Calculated properties

With DFT (LDA), we obtain for a neutral missing Li atom in lithium tetrahydroborate (LiBH4) (space group Ama2) (48-atom simulation cell) (remark: doubtful) a net μ_spin per cell of 0.332 μB and a maximum site-projected spin moment of 0.013 μB. Calculations on Mg2Zn2S3Se (space group Pmm2) with DFT-PBEsol yield a ρ of 3.400 g/cm³, an average distance from each atom to its closest neighbor of 2.380 angstrom, a lattice parameter along the a axis of 3.942 angstrom, a b of 7.848 angstrom, a lattice constant c of 5.597 angstrom and an average bond length from Mg to its 4 closest atoms of 2.461 angstrom. Calculations on GaAl3Se3S2 (space group Cm) with MACE-MPA-0 (machine-learned potential) yield a θD from the mean sound velocity of 314.8 K. Calculations on a neutral missing K atom in potassium aurate (KAuO2) (space group Cmcm) (48-site supercell, all Δμ = 0 relative to the elemental phases) with DFT-PBEsol yield a ΔEf of 3.54 eV. With DFT-r2SCAN, we obtain for NiPt3Ta(110) (space group C2/c) (8.5 Å thick layer) a work function Φ of 4.87 eV. With DFT-PBEsol, we obtain for an Au dopant on a Si site in barium disilicide (BaSi2) (space group P6/mmm) (1 out of 24) an energy of substitution of -1.31 eV. Calculations on Ga4Al2P3Sb3 (space group Cm) with revTPSS (remark: doubtful: it includes the strain energy of another functional's geometry) yield a formation energy per atom of -0.19 eV/atom. Calculations on a neutral Ge-on-Sn antisite in SnGe5 (space group Pmm2) (24-atom simulation cell) with DFT-PBEsol yield a density of states within about 0.4 eV of the Fermi energy of 0.067 states/eV per atom. Calculations on an In dopant on a Ti site in titania-II (space group Pbcn) (1 out of 16) with DFT-r2SCAN yield a lattice parameter along the a axis of 4.567 angstrom, a b of 5.548 angstrom, a lattice constant c of 4.931 angstrom, a doped-site bond distance d_avg, averaged over the 6 nearest neighbours of 2.125 angstrom and a volume change per atom of 1.885 %. With OFR2, we obtain for a neutral missing Al atom in AlScY2N4 (space group I-4) (40-site supercell, all Δμ = 0 relative to the elemental phases) (remark: doubtful: it includes the strain energy of another functional's geometry) a ΔEf of 8.67 eV. With DFT-PBEsol, we obtain for a Sc dopant on a Mg site in Pt3MgO6 (space group Cmmm) (1 out of 4) an energy of substitution of -1.75 eV. Calculations on Ti5NbC6 (space group C2/m) with DFT-PBEsol yield a calculated band gap of 0.00 eV. Calculations on Mn3NaO6 (space group C2/m) with DFT-r2SCAN (remark: doubtful: the run may have ended in a false, metastable or unconverged electronic or spin state) yield a lattice parameter along the a axis of 4.896 angstrom, a b of 8.474 angstrom and a lattice constant c of 5.880 angstrom. Calculations on a Ga dopant on a Si site in tetragonal iron disilicide (1 out of 16) with DFT (LDA) (remark: doubtful: it includes the strain energy of another functional's geometry) yield an energy of substitution of 0.29 eV. With DFT-r2SCAN, we obtain for a neutral Ir-on-Ta antisite in Al3IrTa2 (space group P6_3/mmc) (36-atom simulation cell) an average outward movement of the atoms coordinating the defect site of -0.004 angstrom and a displacement d_max of the most displaced host atom of 0.054 angstrom. Calculations on Ag substituting for Ni (5-fold site) in La2PtNi3As4 (space group C222) (1 in 9) with DFT-r2SCAN yield an energy of substitution of 1.24 eV. With rVV10, we obtain for a neutral Ge-on-Se antisite (site 1 of 5) in ordered Sn0.6Ge0.4Se2 (space group P-3m1) (45-atom simulation cell) an average outward movement of the atoms coordinating the defect site of 0.099 angstrom and a displacement d_max of the most displaced host atom of 0.326 angstrom. With DFT-HSE06, we obtain for LaPSe(110) (space group Pnma) (10.3 Å thick layer) an IP of 4.14 eV. Calculations on a neutral Ni interstitial in Pd3NiSe4 (space group P42/m) (32-atom cell) with DFT-HSE06 (remark: doubtful: the average over energy may be far from the value at the Fermi level itself, and can even change the other way) yield a density of states within about 0.4 eV of the Fermi energy of 0.104 states/eV per atom. Calculations on an ultrathin sheet of Nb3SBr7 (space group P3m1) (3 ML) with rVV10 (remark: doubtful) yield a work function Φ of 6.01 eV. Calculations on PtPdGe(100) (space group P4/nmm) (9.6 Å thick layer) with DFT-PBEsol yield a surface formation energy of 1.47 J/m^2. Calculations on a Pb dopant on an In site (site 1 of 4) in Al3In4As6Sb (space group Cm) (1 out of 12) with SevenNet-0 (machine-learned potential) yield an energy of substitution of 0.75 eV. Calculations on a film with its surfaces parallel to the (100) planes of SnRuCa (thickness: approx. 9 Å, indexing: ordered cell, substitution: Cd for outermost Ca) with DFT-PBEsol (remark: doubtful: a label or description may not fit the structure that was computed) yield a work function Φ of 4.33 eV. With DFT-PBEsol, we obtain for Zn substituting for Au in a sheet of Au2BrI (25% Zn) a separation of the outermost nuclei along the surface normal of 5.012 angstrom, a doped-site bond distance d_avg, averaged over the 6 nearest neighbours of 2.723 angstrom and a per-atom area change ΔA/A0 of -11.56 %. Calculations on Ir4MnCa2P3 (space group P-4m2) with PET-OMat-S (machine-learned potential) (remark: not the ground state) yield an elastic constant C44 of 67.77 GPa and a Poisson's ratio νH in the Hill approximation of 0.309. Calculations on YNi2Ga (space group R-3m) with AM05 (remark: doubtful: it includes the strain energy of another functional's geometry) yield a formation energy per atom of -0.50 eV/atom. Calculations on a Na dopant on a Co site in cobalt distannide (CoSn2) (space group I4/mcm) (1 out of 8) with revTPSS (remark: doubtful: it includes the strain energy of another functional's geometry) yield an energy of substitution of 1.75 eV. Calculations on a S dopant on an O site in CoUBa2O6 (space group Fm-3m) (1 out of 24) with DFT-PBEsol yield a doped-site bond distance d_avg, averaged over the 2 nearest neighbours of 2.304 angstrom and a volume change per atom of 1.827 %. Calculations on La2CoAlO6 (space group R-3) with PBEsol+SOC yield an orientationally averaged effective hole mass (harmonic average) of 3.402 m0. Calculations on PbSnSr4S6 (space group C2) with SevenNet-l3i5 (machine-learned potential) yield a formation energy per atom of -1.58 eV/atom. Calculations on a Lu dopant on a Ti site in Cu3Au-type Ir3Ti (1 out of 8) with vdW-DF2 yield a density of states within about 0.4 eV of the Fermi energy of 0.797 states/eV per atom. Calculations on a neutral missing S atom (6-fold site) in YLa6S8 (space group I4/mmm) (30-site supercell, all Δμ = 0 relative to the elemental phases) with PET-MAD-S 1.6 (machine-learned potential) yield a ΔEf of 5.41 eV.